First-principles data

Formula & Symmetry & System & Method & Remark & Result \\
\hline
Ba(OH)Br & Pnma & bromine self-interstitial & r2SCAN with HSE06 band edges & - & zero-phonon transition energy for electron capture by the q = 0 defect 3.49 eV; relaxation energy for electron capture in charge state 0 1.08 eV; mean energy of the phonons coupled to electron capture by a center of charge 0 45 meV; lower-bound Huang-Rhys factor for capture of an electron by the defect with charge 0 23.8; classical barrier height E_b for radiationless electron capture at defect charge 0 1.34 eV; PL peak position for radiative electron capture by the 0 charge state 2.41 eV \\
BaMg2P2 & I4/mmm & (001) surface, ending in half a plane of Ba over P, from the bulk band edges & DFT-r2SCAN & - & IP 1.9 eV \\
PNF₂ & Cmc2₁ & fluorine self-interstitial & r2SCAN+rVV10 with HSE06 band edges & - & number of singly occupied orbitals in the +1 charge state 0.00; number of singly occupied orbitals in the 0 charge state 1; number of singly occupied orbitals in the -1 charge state 0.00 \\
CdAlSbTe (0001) surface & R3m & top layer a half-occupied layer of Cd, then Sb and, on the other side, top layer a half-occupied layer of Cd, then Te & r2SCAN+rVV10 & - & surface energy averaged over both terminations 0.81 J/m2; mean tensile surface stress averaged over in-plane directions 0.6 N/m \\
NH₄NaSO₄·2H₂O (100) surface & P2₁2₁2₁ & top layer O (out of NaO), then a half-occupied layer of H, Na (out of NaO), O, NH₃SO, H₂O₃, 2 H, 2 H, H₂O₃, NH₃SO, O, NaO, 2 H, NaO and O, from the bulk band edges & DFT-HSE06 & - & IP 7.7 eV \\
rocksalt TaC & - & neutral missing carbon atom, C-rich & DFT-r2SCAN & - & E_f (unrelaxed) 0.90 eV; ΔM_tot 0.0 Bohr magnetons \\
CdZnSe2 & P-4m2 & interstitial Se & DFT-HSE06 & - & (+/0) donor level above the valence band 0.31 eV; (+/0) donor level below the conduction band 1.53 eV \\
CdSb-type ZnSb & - & selenium-on-antimony substitution, in the growth that favours it most & r2SCAN with HSE06 band edges & - & E_form at the VBM (q = +1) 1.30 eV; E_form at the VBM (q = -1) 1.75 eV; E_form at the VBM (q = -2) 2.46 eV; E_form at the VBM (q = -3) 2.80 eV \\
monoclinic perovskite BiScO₃ & - & nitrogen-on-oxygen substitution, site 8f at 0.16 0.46 0.37, in the growth that favours it most & r2SCAN with HSE06 band edges & - & E_form at the VBM (q = +3) -0.11 eV; E_form at the VBM (q = +2) 1.25 eV; E_form at the VBM (q = 0) 3.94 eV; E_form at the VBM (q = -1) 5.32 eV \\
zircon-type ScPO₄ & I4₁/amd & carbon-on-oxygen substitution, in the growth that favours it most & r2SCAN with HSE06 band edges & further charges may be stable & E_form at the VBM (q = -2) 13.00 eV \\
CaIn₂S₄ & Cccm & indium on the sulfur site, site 8l at 0.21 0.93 0 & r2SCAN with HSE06 band edges & further charges may be stable & number of singly occupied orbitals in the +3 charge state 0.00; number of singly occupied orbitals in the +1 charge state 0.00; number of singly occupied orbitals in the 0 charge state 1; number of singly occupied orbitals in the -1 charge state 0.00; number of singly occupied orbitals in the -3 charge state 0.00 \\
Ca₂Rh₅B₄ (001) surface & Fmmm & top layer a half-occupied layer of Rh, then Ca & DFT-r2SCAN & - & surface relaxation Δz of the outer Rh atoms (relative to the slab center, outward positive) -0.10 Å \\
Ba₂Sc₂(B₂O₅)(BO₃)₂ (001) surface & C2/c & top layer a half-occupied layer of Sc₂O₂, then O, from the bulk band edges & DFT-r2SCAN & - & electron affinity χ 1.4 eV \\
Gd0.875Y0.125VO4 & I41/amd & random alloy & DFT-r2SCAN & - & site-averaged size of the atomic-sphere spin moment on gadolinium 6.88 Bohr magnetons \\
ordered Mg₀.₂₅Hg₀.₇₅Se & P4̄3m & selenium on the mercury site & DFT-HSE06 & - & (2+/+) double donor level above the valence band 0.34 eV; (2+/+) double donor level below the conduction band 0.43 eV; (+/0) donor level above the valence band 0.38 eV; (+/0) donor level below the conduction band 0.38 eV \\
ZnS & P3m1 & neutral missing zinc atom, site 1a at 0 0 0.5, Zn-rich & DFT-r2SCAN & - & formation energy E_f 4.7 eV \\